r2SCAN+rVV10//rev-vdW-DF2 gives SiH2Cl2 adsorbed on Mo(110) (remark: the same calculation in rev-vdW-DF2 missed its lab check on binding energies; some starts fell apart, so it may be short-lived) a free energy of adsorption with harmonic vibrational contributions at 200 °C and 10 Pa of -1.66 eV, a free energy of adsorption with harmonic vibrational contributions at 300 °C and 10 Pa of -1.41 eV and a free energy of adsorption with harmonic vibrational contributions at 400 °C and 10 Pa of -1.15 eV.

rev-vdW-DF2//r2SCAN+rVV10 predicts that S adsorbed on clean Al(110), coverage 13.3 nm⁻² (surface area of 0.90 nm² per cell) (remark: a rebuilt layer, which a real surface needn't reach; r2SCAN+rVV10 missed its lab check on level shifts) has a Φ of 4.75 eV and a work function shift with respect to the unmodified surface of 0.49 eV.

PBEsol ΔSCF on r2SCAN+rVV10 geometries predicts that an N atom (bonded to 2 N, and to Ru of the surface) of intact adsorbed benzotriazole on bare (0001)-oriented ruthenium surface (areal coverage of 0.99 per square nanometer) (remark: its lab check passed, but had no case like this) has a N 1s BE (vs. EF, one-point calibration to experiment) of 399.40 eV.

ωB97X-D3(BJ) gives gaseous WH(NH2)(CO)5 a μ_tot of 1.06 D.

r2SCAN+SOC + Boltzmann transport with a constant relaxation time predicts that Pb₃Lu in No. 221 (r2SCAN-optimized geometry) (remark: the same calculation in r2SCAN missed its lab check on Hall coefficients for a constant mean free path) has an ordinary RH at 295 K (low-field limit, negative if electron-like) of 4.78 ×10⁻¹⁰ m³/C.

RPBE//rev-vdW-DF2 gives the reaction Mo(N(CH3)2)2* → Mo(N(CH3)2)* + N(CH3)2* on Si-terminated hexagonal MoSi2(10-11) (remark: this method puts whole depositions too far uphill) a ΔE_rxn (species adsorbed separately) of -0.55 eV.

transition-state theory on optB88-vdW//r2SCAN+rVV10 gives the reaction O-H* + Ru(C6H6)(chd) → O-Ru(C6H6)(chd·H)* (Ru(C6H6)(chd) = (benzene)(1,3-cyclohexadiene)ruthenium) on Cu₂O(100) with 5.6 bridging OH/nm² (model of native copper oxide) (A = 1.43 nm², P = 10 Pa) (remark: r2SCAN+rVV10 missed its lab check on sticking probabilities; a lower path may exist; with estimated vibrations) a log10 of the first-order rate constant for reaction of the adsorbed species, in s⁻¹, at 250 °C of -0.8.

CCSD(T)//ωB97X-D3(BJ) gives the gas-phase dissociative ionization e⁻ + GaMe3 → GaMe2⁺ + CH3 + 2 e⁻ (remark: not checked against measurements) a thermochemical threshold at 0 K of 9.22 eV.

r2SCAN+rVV10 gives the etch step HBr(g) → Br (on 1 Al) + H (on 1 N) (HBr splitting its H-Br bond, starting over Al and N) on bare AlN(101̄0) slab (simulation cell of 0.93 nm²) (remark: not checked against measurements; no saddle was found) an activation barrier with respect to the path's initial configuration of 0.00 eV.

r2SCAN+rVV10//rev-vdW-DF2 gives the fragmentation of adsorbed WCl₅ into adsorbed WCl₄ and one chlorine adatom on the Si-terminated (112) face of tetragonal WSi₂ with silicon predeposited at an areal density of 14.5 atoms/nm² (in-plane cell area 1.24 nm²) (remark: the same calculation in rev-vdW-DF2 missed its lab check on clean surfaces' barriers; the search may have missed a lower arrangement of the layer) an energy barrier for the surface reaction from the adsorbed initial state of 0.26 eV, an ETS relative to the gas-phase reactant of -2.98 eV and an ETS(covered) − ETS(clean), both relative to the gas phase of 0.14 eV.

PBEsol + Boltzmann transport with electron-phonon scattering gives beta1-ZnNi in No. 123 (remark: the same calculation in r2SCAN missed its lab check) a phonon-limited electrical resistivity along a at 295 K of 4.79 micro-ohm cm, a phonon-limited electrical resistivity along c at 295 K of 2.37 micro-ohm cm, a phonon-limited ρ (295 K, from direction-averaged σ) of 3.57 micro-ohm cm and an electron mean free path at 295 K, ρλ/ρph of 27.0 nm.

RPBE on r2SCAN geometries gives slip on (101) with slip vector [101̄] in elemental tin (Sn) in No. 141 (remark: not checked against measurements) an unstable stacking fault energy γ_usf with relaxation only normal to the slip plane of 244 mJ/m².